Calculated properties

When the dissociation of adsorbed CH2NH into adsorbed CH2N and H on Rh(111) is calculated with RPBE//rev-vdW-DF2, the ETS − EIS, with the adsorbed reactant as initial state is 1.08 eV and the TS energy vs. gas-phase reactant is 0.27 eV. We ran rev-vdW-DF2 on dissociation of adsorbed cyclo[CH(SiH)CHCHCHCH] into cyclo[CH(Si)CHCHCHCH]* and H* on Co/Si-terminated CoSi2(110) (remark: this method missed its lab check; the saddle has no imaginary mode on a rigid slab) and found that its ETS − EIS, with the adsorbed reactant as initial state is 0.45 eV. When SiBrCl2(ads) → SiCl2(ads) + Br(ads) on Si-terminated C54-phase TiSi2(111) is calculated with RPBE//rev-vdW-DF2, the ETS − EIS, with the adsorbed reactant as initial state is 0.05 eV. We ran r2SCAN+rVV10//rev-vdW-DF2 on the elementary step CH3N(CH2)CHCHN(CH2)CH2* → CH3N(CH)CHCHN(CH2)CH2* + H* on the Ni-terminated (100) surface of δ-Ni2Si (axes b < a < c) (remark: the same calculation in rev-vdW-DF2 missed its lab check) and found that its ETS − EIS, with the adsorbed reactant as initial state is 0.86 eV. We ran optB88-vdW//rev-vdW-DF2 on the dissociation of adsorbed CH2CH into adsorbed CH2C and H on Co(0001) (remark: the same calculation in rev-vdW-DF2 missed its lab check) and found that its ETS − EIS, with the adsorbed reactant as initial state is 0.26 eV. We ran optB88-vdW//rev-vdW-DF2 on the reaction CH4* → CH3* + H* on Al-terminated Al3Ta(110) (remark: the same calculation in rev-vdW-DF2 missed its lab check) and found that its ETS − EIS, with the adsorbed reactant as initial state is 1.71 eV and its TS energy vs. gas-phase reactant is 1.55 eV. We ran r2SCAN+rVV10//rev-vdW-DF2 on the formation of AlCl2* and CH3CH(CH3)O* from Al(CH3CH(CH3)O)Cl2* on the Al3Ti(110) surface terminated by aluminum (remark: the same calculation in rev-vdW-DF2 missed its lab check) and found that its ETS − EIS, with the adsorbed reactant as initial state is 0.97 eV and its TS energy vs. gas-phase reactant is -1.85 eV. When the reaction Mo((CH3)3CN)Cl* → MoCl* + (CH3)3CN* on Mo(110) is calculated with rev-vdW-DF2 (remark: this method missed its lab check; the saddle is mainly another motion than the bond's breaking), the ETS − EIS, with the adsorbed reactant as initial state is 0.60 eV.